DFT results

Ag₈Au₂Ga [C2/m, monoclinic]; r²SCAN; reflectance (450 nm): 66 %; reflectance (550 nm): 86 %; reflectance (633 nm): 89 %; reflectance (650 nm): 90 %